amorphous oxide with a metal composition of In:Ga:Zn = 1:4:1, O atom (bonded to 1 In and 2 Ga at 1.84 to 2.12 Å), undefected host, quenched structure no. 5 by DFT (r2SCAN) (remark: such values missed their lab check; a learned potential made the glass) => ¹⁷O C_Q 5.71 MHz, quadrupolar asymmetry 0.45
amorphous In-Ga mixed oxide with a molar In-to-Ga ratio of 3:1, O atom (bonded to 4 In; 3.19 Å from the defect) at an O vacancy (charge 0; the missing O was bonded to 3 In; nearest metals In at 1.6 Å, In at 2.2 Å, In at 2.6 Å, In at 2.8 Å and Ga at 3.0 Å) by DFT (r2SCAN) (remark: such values missed their lab check; a learned potential made the glass) => ¹⁷O C_Q 3.80 MHz, quadrupolar asymmetry 0.44
amorphous In-Ga mixed oxide with a molar In-to-Ga ratio of 1:1, O atom (bonded to 3 In; 3.36 Å from the defect) at an O vacancy (charge +2; the missing O was bonded to 1 In and 2 Ga; nearest metals In at 2.4 Å, Ga at 2.9 Å, In at 3.3 Å, Ga at 3.4 Å and Ga at 3.5 Å) by LAK on r2SCAN geometries (remark: such values missed their lab check; a learned potential made the glass; includes a lasting rearrangement of the glass) => ¹⁷O C_Q 4.59 MHz
amorphous oxide with a metal composition of In:Ga:Zn = 3:1:1, O atom (bonded to 2 In and 1 Ga; 1.84 Å from the defect) at interstitial H (charge +1; as a hydroxyl; nearest metals Zn at 2.3 Å, In at 2.6 Å, In at 2.6 Å, In at 2.6 Å and In at 3.0 Å) by DFT (r2SCAN) (remark: such values missed their lab check; a learned potential made the glass; the structure isn't a minimum in HSE06; includes a lasting rearrangement of the glass) => ¹⁷O C_Q 3.66 MHz, quadrupolar asymmetry 0.21
amorphous In-Zn mixed oxide with a molar In-to-Zn ratio of 1:1, O atom (bonded to 2 In and 2 Zn at 1.99 to 2.17 Å), undefected host, quenched structure no. 6 by HSE06 on r2SCAN geometries (remark: such values missed their lab check; a learned potential made the glass; the sign means little, as η is near 1) => ¹⁷O C_Q -3.01 MHz
amorphous Ga-Zn mixed oxide with a molar Ga-to-Zn ratio of 5:1, O atom (bonded to 3 Ga at 1.84 to 1.91 Å), undefected host, quenched structure no. 8 by HSE06 on r2SCAN geometries (remark: such values missed their lab check; a learned potential made the glass) => ¹⁷O C_Q 4.48 MHz
amorphous Ga-Zn mixed oxide with a molar Ga-to-Zn ratio of 1:1, O atom (bonded to 1 Ga and 3 Zn; 3.09 Å from the defect) at an O vacancy holding one H (charge +1; as H on metal; the missing O was bonded to 2 Ga and 1 Zn; nearest metals Ga at 1.8 Å, Ga at 1.9 Å, Zn at 2.6 Å, Zn at 2.9 Å and Ga at 3.3 Å) by DFT (r2SCAN) (remark: such values missed their lab check; a learned potential made the glass) => ¹⁷O C_Q 2.09 MHz, quadrupolar asymmetry 0.62
amorphous In-Ga oxide (In:Ga = 1:2), O atom (neighbours Ga at 1.85 Å (which has 4 O), Ga at 1.86 Å (4 O), Ga at 1.96 Å (5 O); 3.0 Å from the defect) at an O vacancy (charge +2; the missing O was bonded to 3 Ga; nearest metals Ga at 2.2 Å, Ga at 2.6 Å, Ga at 2.6 Å, Ga at 3.1 Å and Ga at 3.2 Å) by LAK on r2SCAN geometries (remark: such values missed their lab check; a learned potential made the glass; includes a lasting rearrangement of the glass) => ¹⁷O C_Q 5.57 MHz, quadrupolar asymmetry 0.69
amorphous In-Ga mixed oxide with a molar In-to-Ga ratio of 2:1, O atom (bonded to 3 In and 1 Ga at 1.84 to 2.65 Å), undefected host, quenched structure no. 5 by DFT (r2SCAN) (remark: such values missed their lab check; a learned potential made the glass) => ¹⁷O C_Q -3.46 MHz, quadrupolar asymmetry 0.67
amorphous Ga-Zn mixed oxide with a molar Ga-to-Zn ratio of 1:2, O atom (bonded to 1 Ga and 3 Zn; 2.95 Å from the defect) at an O vacancy (charge +2; the missing O was bonded to 1 Ga and 3 Zn; nearest metals Zn at 2.3 Å, Zn at 2.8 Å, Zn at 3.3 Å, Zn at 3.3 Å and Zn at 3.6 Å) by HSE06 on r2SCAN geometries (remark: such values missed their lab check; a learned potential made the glass; includes a lasting rearrangement of the glass) => ¹⁷O C_Q -1.86 MHz
amorphous oxide with a metal composition of In:Ga:Zn = 1:2:1, O atom (bonded to 1 In and 3 Zn at 1.92 to 2.18 Å), undefected host, quenched structure no. 7 by DFT (r2SCAN) (remark: such values missed their lab check; a learned potential made the glass) => ¹⁷O C_Q -2.51 MHz, quadrupolar asymmetry 0.34
amorphous In-Zn mixed oxide with a molar In-to-Zn ratio of 5:1, O atom (bonded to 2 In and 1 Zn; 2.72 Å from the defect) at interstitial H (charge -1; as a hydroxyl; nearest metals Zn at 2.5 Å, In at 2.6 Å, In at 2.9 Å, In at 2.9 Å and In at 3.0 Å) by DFT (r2SCAN) (remark: such values missed their lab check; a learned potential made the glass; it may ionize in a larger cell; metals trap two of the electrons, and in HSE06 such forms are almost never as stable as charge +1) => ¹⁷O C_Q 4.26 MHz, quadrupolar asymmetry 0.47
amorphous Ga-Zn oxide (Ga:Zn = 2:1), O atom (bonded to 2 Ga and 1 Zn at 1.83 to 1.95 Å) (the higher in coupling of 2 such), defect-free, quenched sample 5 by DFT (r2SCAN) (remark: such values missed their lab check; a learned potential made the glass) => ¹⁷O C_Q 5.41 MHz, quadrupolar asymmetry 0.64
amorphous oxide with a metal composition of In:Ga:Zn = 3:2:1, O atom (bonded to 3 Ga; 1.75 Å from the defect) at interstitial H (charge +1; as a hydroxyl; nearest metals Ga at 2.4 Å, In at 2.6 Å, Ga at 2.7 Å, Ga at 3.1 Å and Ga at 3.2 Å) by HSE06 on r2SCAN geometries (remark: such values missed their lab check; a learned potential made the glass; includes a lasting rearrangement of the glass) => ¹⁷O C_Q 4.18 MHz
amorphous oxide with a metal composition of In:Ga:Zn = 2:1:3, O atom (bonded to 1 Ga and 3 Zn at 1.86 to 2.16 Å), undefected host, quenched structure no. 6 by DFT (r2SCAN) (remark: such values missed their lab check; a learned potential made the glass; the sign means little, as η is near 1) => ¹⁷O C_Q 3.54 MHz, quadrupolar asymmetry 0.99
amorphous In-Zn mixed oxide with a molar In-to-Zn ratio of 1:5, O atom (bonded to 1 In and 3 Zn; 3.96 Å from the defect) at interstitial H (charge +1; as a hydroxyl; nearest metals Zn at 2.3 Å, Zn at 2.4 Å, In at 2.5 Å, In at 2.7 Å and Zn at 2.9 Å) by DFT (r2SCAN) (remark: such values missed their lab check; a learned potential made the glass) => ¹⁷O C_Q 2.34 MHz, quadrupolar asymmetry 0.47
amorphous oxide with a metal composition of In:Ga:Zn = 4:1:1, O atom (bonded to 3 In; 3.10 Å from the defect) at interstitial H (charge +1; as a hydroxyl; nearest metals Ga at 2.6 Å, In at 2.6 Å, In at 2.8 Å, In at 3.0 Å and In at 3.3 Å) by HSE06 on r2SCAN geometries (remark: such values missed their lab check; a learned potential made the glass; the structure isn't a minimum in HSE06; includes a lasting rearrangement of the glass) => ¹⁷O C_Q 4.35 MHz
amorphous In2O3 (a-In2O3), O atom (bonded to 4 In at 2.09 to 2.23 Å), undefected host, quenched structure no. 7 by HSE06 on r2SCAN geometries (remark: such values missed their lab check; a learned potential made the glass) => ¹⁷O C_Q -2.65 MHz
amorphous oxide with a metal composition of In:Ga:Zn = 2:3:1, O atom (of a hydroxyl; neighbours Ga at 1.87 Å (which has 4 O), In at 2.26 Å (5 O), In at 2.45 Å (5 O); H at 1.032 Å; 1.03 Å from the defect) at interstitial H (charge -1; as a hydroxyl; nearest metals Ga at 2.3 Å, Ga at 2.4 Å, In at 2.7 Å, In at 2.8 Å and In at 3.0 Å) by HSE06 on r2SCAN geometries (remark: such values missed their lab check; a learned potential made the glass; metals trap two of the electrons, and in HSE06 such forms are almost never as stable as charge +1; includes a lasting rearrangement of the glass) => ¹⁷O C_Q 3.88 MHz, quadrupolar asymmetry 0.59
amorphous oxide with a metal composition of In:Ga:Zn = 1:1:2, O atom (bonded to 1 Ga and 2 Zn; 3.74 Å from the defect) at an O vacancy holding two H (charge +2; as one H on metal and a hydroxyl; the missing O was bonded to 1 Ga and 2 Zn; nearest metals Ga at 1.9 Å, Zn at 2.0 Å, Zn at 2.5 Å, Ga at 3.3 Å and Zn at 3.4 Å) by HSE06 on r2SCAN geometries (remark: such values missed their lab check; a learned potential made the glass) => ¹⁷O C_Q 3.09 MHz
amorphous oxide with a metal composition of In:Ga:Zn = 1:3:6, O atom (bonded to 2 Ga and 1 Zn; 3.84 Å from the defect) at interstitial H (charge +1; as a hydroxyl; nearest metals Zn at 2.3 Å, Zn at 2.4 Å, Zn at 2.8 Å, Zn at 2.9 Å and In at 2.9 Å) by DFT (r2SCAN) (remark: such values missed their lab check; a learned potential made the glass) => ¹⁷O C_Q 5.10 MHz, quadrupolar asymmetry 0.57
amorphous oxide with a metal composition of In:Ga:Zn = 2:1:1, O atom (bonded to 2 In and 1 Ga; 3.51 Å from the defect) at an O vacancy with one H 2.3 Å away (charge -1; as H on metal; the missing O was bonded to 1 In and 2 Ga; the metals nearest to the vacant site are Ga at 1.7 Å, In at 1.7 Å, Ga at 2.2 Å, Zn at 3.2 Å and In at 3.2 Å) by DFT (r2SCAN) (remark: such values missed their lab check; a learned potential made the glass; it may ionize in a larger cell; metals trap two of the electrons, and in HSE06 such forms are almost never as stable as charge +1) => ¹⁷O C_Q 5.25 MHz, quadrupolar asymmetry 0.34
amorphous In-Ga-Zn oxide (In:Ga:Zn = 1:3:2), O atom (neighbours Ga at 1.93 Å (which has 3 O), Ga at 1.97 Å (4 O), Zn at 2.10 Å (5 O), In at 2.27 Å (5 O); 2.87 Å from the defect) at an O vacancy (charge 0; the missing O was bonded to 2 Ga and 1 Zn; nearest metals Ga at 1.5 Å, Ga at 1.5 Å, Zn at 2.0 Å, Ga at 2.9 Å and Zn at 3.5 Å) by HSE06 on r2SCAN geometries (remark: such values missed their lab check; a learned potential made the glass) => ¹⁷O C_Q 2.55 MHz, quadrupolar asymmetry 0.14
amorphous oxide with a metal composition of In:Ga:Zn = 10:1:1, O atom (bonded to 4 In at 2.09 to 2.25 Å), undefected host, quenched structure no. 5 by DFT (r2SCAN) (remark: such values missed their lab check; a learned potential made the glass) => ¹⁷O C_Q -2.13 MHz, quadrupolar asymmetry 0.64
amorphous InGaZnO4 of low density (5.24 g/cm³), O atom (bonded to 1 Ga and 2 Zn; 3.24 Å from the defect) at an O vacancy with one H 3.1 Å away (charge -1; as H on metal; the missing O was bonded to 1 In, 2 Ga and 1 Zn; the metals nearest to the vacant site are Zn at 1.6 Å, In at 2.0 Å, Ga at 2.3 Å, In at 3.2 Å and Ga at 3.4 Å) by HSE06 on r2SCAN geometries (remark: such values missed their lab check; a learned potential made the glass; it may ionize in a larger cell; metals trap two of the electrons, and in HSE06 such forms are almost never as stable as charge +1) => ¹⁷O C_Q 4.02 MHz
amorphous In-Ga-Zn oxide (In:Ga:Zn = 2:1:2), O atom (bonded to 1 In, 1 Ga and 2 Zn; 3.21 Å from the defect) at an O vacancy holding one H (charge +1; as H on metal; the missing O was bonded to 2 In and 1 Ga; nearest metals In at 2.0 Å, Ga at 2.0 Å, In at 2.1 Å, Ga at 3.2 Å and Zn at 3.6 Å) by LAK on r2SCAN geometries (remark: such values missed their lab check; a learned potential made the glass; includes a lasting rearrangement of the glass) => ¹⁷O C_Q 2.30 MHz
amorphous oxide with a metal composition of In:Ga:Zn = 5:1:3, O atom (bonded to 2 In and 2 Zn; 3.14 Å from the defect) at an O vacancy (charge 0; the missing O was bonded to 2 In and 2 Zn; nearest metals Zn at 1.6 Å, Zn at 1.7 Å, In at 2.0 Å, In at 2.3 Å and Ga at 3.3 Å) by LAK on r2SCAN geometries (remark: such values missed their lab check; a learned potential made the glass; the structure isn't a minimum in HSE06) => ¹⁷O C_Q 2.11 MHz
amorphous Ga-Zn oxide (Ga:Zn = 1:5), O atom (bonded to 3 Zn at 1.92 to 1.98 Å), defect-free, quenched sample 7 by HSE06 on r2SCAN geometries (remark: such values missed their lab check; a learned potential made the glass) => ¹⁷O C_Q 3.73 MHz
amorphous oxide with a metal composition of In:Ga:Zn = 1:1:4, O atom (bonded to 1 In, 1 Ga and 1 Zn; to 1 In, 1 Ga and 2 Zn without the defect; 2.10 Å from the defect) at an O vacancy with one H 3.8 Å away (charge -1; as H on metal; the missing O was bonded to 1 In, 1 Ga and 2 Zn; the metals nearest to the vacant site are Zn at 1.6 Å, In at 1.6 Å, Zn at 2.1 Å, Zn at 2.4 Å and Ga at 2.9 Å) by HSE06 on r2SCAN geometries (remark: such values missed their lab check; a learned potential made the glass; it may ionize in a larger cell; metals trap two of the electrons, and in HSE06 such forms are almost never as stable as charge +1) => ¹⁷O C_Q 3.63 MHz
amorphous In-Ga oxide (In:Ga = 1:5), O atom (bonded to 3 Ga; to 1 In and 2 Ga without the defect; 3.76 Å from the defect) at an O vacancy with two H 4.0 and 5.8 Å away (charge +2; as one H on metal and a hydroxyl; the missing O was bonded to 3 Ga; the metals nearest to the vacant site are Ga at 2.1 Å, Ga at 2.2 Å, Ga at 2.6 Å, Ga at 2.8 Å and Ga at 3.0 Å) by HSE06 on r2SCAN geometries (remark: such values missed their lab check; a learned potential made the glass; includes a lasting rearrangement of the glass) => ¹⁷O C_Q 6.06 MHz
amorphous In-Zn oxide (In:Zn = 2:1), O atom (bonded to 3 In and 1 Zn; 2.74 Å from the defect) at interstitial H (charge +1; as a hydroxyl; nearest metals Zn at 2.4 Å, In at 2.5 Å, In at 2.6 Å, In at 2.7 Å and Zn at 2.8 Å) by LAK on r2SCAN geometries (remark: such values missed their lab check; a learned potential made the glass) => ¹⁷O C_Q 3.22 MHz